First-principles data

NaMg2MnBr8 (P2/m, no. 10) by r2SCAN+U+rVV10 -> effective hole mass 17° away from the [101] direction 0.89 m_e, effective hole mass 12° away from the [10−1] direction 4.2 m_e, b-axis hole mass mh,b 7.6 m_e
V(PO4)(OH) (P-1) by r2SCAN+U -> hole effective mass at 26° from the normal to the bc plane 2.5 m_e, effective hole mass 9° away from the [10−1] direction 4.7 m_e, effective mass of holes at 6° to the ac-plane normal 16 m_e